Computed values

ordered Hf$_{0.5}$Zr$_{0.5}$O$_2$ (No. 7), zirconium-site aluminum complexed with oxygen-site nitrogen, polar orthorhombic phase, Hf and Zr in alternate (001) planes, charge +1, spin 1/2, on the O site with 1 Hf and 2 Zr at a mean 2.11 Å, about C1 symmetry, nucleus: Al with 4 O at 1.81 to 2.01 Å and 1 N at 1.93 Å, part of the defect, 1.93 Å from the atom with the most spin
functional: HSE06
remark: the isotropic part lacks core polarization
principal ²⁷Al hyperfine value (smallest in size): -31.9 MHz
principal ²⁷Al hyperfine value (middle in size): -33.5 MHz
principal ²⁷Al hyperfine value (largest in size): -34.5 MHz

amorphous In-Ga-Zn-O (In:Ga:Zn = 1:3:6), Zn atom (bonded to 5 O at 1.98 to 2.35 Å), melt-quench model no. 5, without defects
functional: r2SCAN
remark: such values missed their lab check; a learned potential made the glass
quadrupole coupling C_Q of ⁶⁷Zn: 32.4 MHz
field-gradient asymmetry η: 0.10

Ni$_2$Si (No. 62), migration of the sodium interstitial, b is the shortest and c the longest lattice vector
functional: optB86b-vdW on r²SCAN geometries
remark: not checked against measurements; the whole cell distorts, so it may depend on the cell's size
migration barrier (along [010]): 1.26 eV
migration barrier (in all three dimensions): 1.71 eV
solution energy at the highest saddle (against bulk Na): 6.30 eV

hydroxylated cubic bixbyite In$_2$O$_3$(111) with 3.4 bridging OH groups per nm², reaction O-InMe2* + O3 → O-InMe(OOOMe)* (oxidant's insertion; following O-H* + InMe3 → O-InMe2* + CH4; the grafted In is bonded to one O and one OH of the surface), 1.78 nm² surface cell
functional: r²SCAN+rVV10
remark: not checked against measurements; the surface has already gained unpaired spins
adsorption energy before reaction (negative if bound): -1.08 eV

atomic N adsorbed on GaAs(100)-(2×2), ending in As-S pairs, θ = 0.78 nm⁻²
functional: r²SCAN+rVV10
net Bader charge on the adsorbate: -1.50 e
vacuum level shift on adsorption: -0.10 eV
magnitude of the adsorbate's Hirshfeld spin moment: 0.06 μB

amorphous In-Ga-Zn oxide (In:Ga:Zn = 2:1:3), In atom (bonded to 5 O; to 6 O without the defect; 2.34 Å from the defect) at an O vacancy (charge 0; the missing O was bonded to 2 In, 1 Ga and 1 Zn; nearest metals In at 2.3 Å, In at 2.4 Å, Zn at 2.5 Å, Ga at 3.0 Å and Zn at 3.2 Å)
functional: HSE06 on r²SCAN geometries
remark: such values missed their lab check, which had only other elements; a learned potential made the glass
quadrupole coupling C_Q of ¹¹⁵In: -269 MHz

amorphous In-Ga-Zn-O (In:Ga:Zn = 2:3:1), O atom (bonded to 3 In and 1 Ga at 1.91 to 2.44 Å), melt-quench model no. 8, without defects
functional: r2SCAN
remark: such values missed their lab check; a learned potential made the glass
quadrupole coupling C_Q of ¹⁷O: 3.07 MHz
field-gradient asymmetry η: 0.35

In-Ga-O in the amorphous phase (In:Ga at. ratio 1:2), O atom (bonded to 3 Ga; 2.83 Å from the defect) at an O vacancy holding one H (charge +1; as H on metal; the missing O was bonded to 2 In and 2 Ga; nearest metals Ga at 1.9 Å, In at 2.1 Å, In at 2.3 Å, Ga at 2.5 Å and Ga at 3.7 Å)
functional: HSE06 on r²SCAN geometries
remark: such values missed their lab check; a learned potential made the glass; the structure isn't a minimum in HSE06
quadrupole coupling C_Q of ¹⁷O: 4.50 MHz

an extra P atom in amorphous Ru80P20, relaxed from the largest voids, mean over sites
functional: PBEsol on r²SCAN geometries
remark: not checked against measurements; a learned potential made the glass
solution energy (against bulk P): -0.84 eV

bare (100)-oriented silicon surface with asymmetric dimers in a primitive (2×2) pattern, C atom (bonded to 3 H and N; one of 8 alike) of intact adsorbed Ti(NMe2)4, θ = 0.85 nm⁻²
functional: PBEsol ΔSCF on r²SCAN+rVV10 geometries
remark: not checked against measurements; partly dissociated, with a bond stretched by over 18%
core-level C 1s binding-energy shift (relative to C bonded to 3 H and N in gaseous Ti(NMe2)4, a mean over 8 such atoms): -0.25 eV

wurtzite AlN, aluminum-site boron complexed with aluminum-site calcium, charge +1, spin 1, about C1 symmetry, nucleus: Ca with 5 N at 2.18 to 2.92 Å, part of the defect, 2.92 Å from the atom with the most spin
functional: r²SCAN on HSE06 geometries
remark: the isotropic part lacks core polarization
isotropic ⁴³Ca hyperfine coupling a: -5.38 MHz
axial ⁴³Ca hyperfine coupling b (A∥ = a + 2b): -3.31 MHz

OH-terminated amorphous InGaZnO$_4$ (6.9 OH nm⁻²), band of the Si-H stretch of SiH3 bonded to O (the 3rd highest in wavenumber of 3 such; one mode per cell) at the reacting site before the step O-SiH3* + H2O → O-SiH2(OH)* + H2 (earlier: SiH3(NiPr2) binds at O-H and loses NiPr2 as HNiPr2), cell area 1.2 nm²
functional: rev-vdW-DF2
remark: such values missed their lab check in r2SCAN+rVV10; one small patch, and a learned potential made the glass
harmonic wavenumber: 2063 cm-1

α-cristobalite SiO2(101) with 4.9 single silanols per nm², Cl atom (in Cl2H2O2V; bonded to V; accepting an H bond from O) of the adsorbed product of the step O-VOCl2* + H2O → O-VCl2(OH)2* (earlier: VOCl3 binds at O-H and loses Cl as HCl), coverage 0.61 per nm²
functional: PBEsol ΔSCF on r²SCAN+rVV10 geometries
remark: not checked against measurements; the product may have lower forms
core-level Cl 2p3/2 binding-energy shift (relative to Cl bonded to V in gaseous VOCl3): -2.06 eV

reaction RhCp(CO)2* → RhCp(CO)* + CO* on Rh(211) precovered with 11.2 H per nm², surface cell area 1.78 nm²
functional: RPBE//rev-vdW-DF2
energy of the transition state relative to the gas-phase reactant: -1.02 eV
energy of the transition state less that on the clean surface, both relative to the gas: 1.43 eV

HfSiO4 (I41/amd), P on Si's site, charge -1
functional: r2SCAN
Bader charge of O (mean over 3 atoms 1.5 Å from the defect's centre): -1.45 e
Bader charge of O (one atom 2.3 Å from the defect's centre): -1.20 e
Bader charge of Si (one atom 2.9 Å from the defect's centre): 3.14 e
Bader charge of Hf (one atom 2.9 Å from the defect's centre): 2.71 e
Bader charge of O (one atom 3.0 Å from the defect's centre): -1.44 e
Bader charge of Hf (one atom 3.2 Å from the defect's centre): 2.72 e

aqueous Si(OH)$_2$F-OSi(OH)$_3$ + HF reaction (Si–O cleavage, SiO$_2$ cluster model), 2 extra explicit H2O, [etchant] = 1 M, associative pathway
functional: ωB97M-V/C-PCM//B3LYP-D4
remark: this method missed its lab check; the change with temperature is unreliable
log10 of the Eyring rate per bond in s⁻¹ (80 °C, 1 mol/L of etchant): 3.9

CHf (No. 225), scandium diffusion by exchange with a vacancy, replacing hafnium, with a hafnium-site vacancy as its partner
functional: RPBE on r²SCAN geometries
remark: not checked against measurements
solute-vacancy binding energy (positive if they attract): 0.54 eV

SZn (No. 186), decohesion between adjacent (10$\bar{1}$0) planes, hexagonal wurtzite, split between atomic layers originally 2.20 Å apart, Zn and S in both surface layers
functional: r2SCAN
remark: not checked against measurements
relaxed work of separation (both faces together, in the 1×1 cell): 1.004 J/m²
rigid work of separation (both faces together, unrelaxed): 1.765 J/m²
peak traction (in rigid separation): 12.9 GPa
opening at the peak traction: 0.45 Å
rigid work of separation per broken bond: 1.31 eV

C (No. 227), substitutional aluminum complexed with substitutional sulfur, charge 0, spin 1/2, about Cs symmetry, nucleus: C with 3 C at 1.48 to 1.55 Å and 1 S at 1.71 Å, 1.71 Å from the atom with the most spin, mean of 2 alike
functional: HSE06
isotropic ¹³C hyperfine coupling a: 156 MHz
axial ¹³C hyperfine coupling b (A∥ = a + 2b): 19.6 MHz
net spin on the atom (in its Voronoi cell): 0.181 electrons
net s spin on the atom (in its PAW sphere): 0.023 electrons
net p spin on the atom (in its PAW sphere): 0.100 electrons

metathesis reaction GeH$_3$Cl + AlH$_3$ → GeH$_4$ + AlH$_2$Cl in the gas phase
functional: transition-state theory with Eckart tunneling on PW6B95-D3(BJ)//ωB97X-D3(BJ)
remark: not checked against measurements; overstated, as the saddle lies below the reactants
log10 of the rate constant in cm³ molecule⁻¹ s⁻¹ (100 °C, high-pressure limit): -11.6
log10 of the rate constant in cm³ molecule⁻¹ s⁻¹ (200 °C, high-pressure limit): -11.9
log10 of the rate constant in cm³ molecule⁻¹ s⁻¹ (300 °C, high-pressure limit): -12.0
log10 of the rate constant in cm³ molecule⁻¹ s⁻¹ (400 °C, high-pressure limit): -12.1

bare CoSi2(111), ending in a Si-Co-Si trilayer, ordered monolayer of the amine C8H19N (R-NH2 → RNH2*, R = octyl), molecular coverage 5.47 nm⁻², 2 per periodic cell
functional: r²SCAN+rVV10 on rev-vdW-DF2 geometries
remark: not checked against measurements
work function of the uncoated surface: 5.34 eV

gas-phase insertion pathway from YCl$_3$ + SiCl$_2$ to Y(SiCl$_3$)Cl$_2$
functional: ωB97X-D3(BJ)
remark: a species has a lower isomer; the bond is only partly broken in the product
reaction entropy at 298 K and 1 bar: -161.0 J/(mol K)
zero-point contribution to the reaction enthalpy: 4.9 kJ/mol

the gas-phase ligand exchange RuOF4 + SiH2Cl2 → RuOClF3 + SiH2ClF
functional: PBE0-D3(BJ)//ωB97X-D3(BJ)
remark: not checked against measurements
reaction enthalpy at 298 K: -81.1 kJ/mol

Na at the Σ9 (114)[1-10] symmetric tilt grain boundary in bcc Mo, one solute atom per 0.84 nm²
functional: r2SCAN
remark: only its sign was checked against measurements
Rice-Wang change in the work of separation per solute atom (negative if embrittling) (solute left where the cleavage finds it): -1.80 eV
change in the work of separation per area (solute left where the cleavage finds it): -0.34 J/m²